With r2SCAN+rVV10, we obtain for one C atom on free-standing single-layer 1H-WS<sub>2</sub> with an opposite-face S divacancy of minimal separation (remark: bonds of the sheet break open; only between two bound sites, not for getting free; leaving the opening costs more) a zero-point correction to the translocation barrier relative to the initial adsorption site of -0.02 eV.
With r2SCAN+rVV10, we obtain for one O atom on suspended monolayer graphene with a mono-F-terminated V6 vacancy (6 terminated rim atoms) (remark: only between two bound sites, not for getting free) a zero-point correction to the translocation barrier relative to the initial adsorption site of 0.00 eV.